- InSb2 (P6/mmm): r2SCAN meta-GGA density 7.089 g/cm³, mean distance to the nearest neighbour 3.185 Å, lattice constant a 5.476 Å, lattice constant c 3.232 Å, mean distance from In to its 14 nearest neighbours 3.505 Å